Calculated properties

* Fe2GeO5 (space group Ima2), (100) slab: r²SCAN surface formation energy 0.95 J/m²
* Mn3CoPd2 (space group P4/mmm), (103) slab: r²SCAN surface formation energy 1.78 J/m²